Crystal; System; Functional; Remark; Axial hyperfine parameter b of ⁹¹Zr (defined by A∥ = a + 2b) [MHz]
monoclinic ZrO2; substitutional Rh impurity at the Zr site, charge +2, spin 3/2, about C1 symmetry, nucleus: Zr with 7 O at 2.03 to 2.29 Å, 3.8 Å from the atom with the most spin; DD-PBE0 on HSE06 geometries; "hardly checked against measurements for such a metal; a lower, rearranged state exists; the isotropic part lacks core polarization"; 0.34